DFT results

amorphous SiO2 with 4.1 OH per nm², gain peak (mostly the O-H stretch of weakly hydrogen-bonded OH bonded to Si) in the infrared difference spectrum (after less before, reacting groups only, field normal to the surface, 20 cm-1 line width) of the step O-H* + SiHCl3 → O-SiHCl2* + HCl, 1.5 nm² cell by r2SCAN+rVV10 (remark: not checked against measurements; one small patch, and a learned potential made the glass; the product may have lower forms) → infrared intensity gained (per cell, as that of one line of the same height) 16 km/mol
(001) face of silicon (2×1 structure, rest of the surface covered with H), gain peak (mostly the symmetric Si-H stretch of SiH3 bonded to Ge) in the infrared difference spectrum (after less before, reacting groups only, field normal to the surface, 20 cm-1 line width) of the step SiH3CH3(g) → SiH3* + CH3* (at the two atoms of one dimer (bare Ge and bare Ge)), 2.4 nm² cell by r2SCAN+rVV10 (remark: not checked against measurements; this method's intensities are noisy on Si and Ge, and weak ones by twofold or more; the product may have lower forms) → infrared intensity gained (per cell, as that of one line of the same height) 34 km/mol